Computed values

rock-salt PbTe in Fm-3m, Bi substituting for Pb, 1 in 16 | r2SCAN (remark: doubtful: it includes the strain energy of another functional's geometry) | substitution energy 1.16 eV
cubic Ag2O in Pn-3m, F substituting for O, 1 in 8 | r2SCAN (remark: doubtful) | substitution energy -0.37 eV
CaZrTa$_{2}$O$_{8}$ in C2, W$_\text{Ta}$ center (site 2 of 2), 1/4 substitution | PBEsol (remark: doubtful) | substitution energy 3.47 eV
NbMoPt$_{4}$Si$_{6}$ in Pm, Pd$_\text{Pt}$ center (site 3 of 4), 1/8 substitution | PBEsol | substitution energy 0.35 eV
Sn2Ge3Si3 in P3m1, Ga substituting for Si (site 3 of 3), 1 in 12 | MACE-MPA-0 (machine-learned potential) | substitution energy -0.16 eV
Hf$_{4}$C$_{3}$N in Pm-3m, Se$_\text{C}$ center, 1/12 substitution | PBEsol (remark: doubtful: it includes the strain energy of another functional's geometry) | substitution energy 2.22 eV
C15 YIr2 in Fd-3m, Co substituting for Ir, 1 in 16 | PBE (remark: doubtful: it includes the strain energy of another functional's geometry) | substitution energy 0.74 eV
Sc$_{2}$GaN$_{3}$ in P-3m1, Zr$_\text{Sc}$ center, 1/8 substitution | MACE-MPA-0 (machine-learned potential) | substitution energy 0.35 eV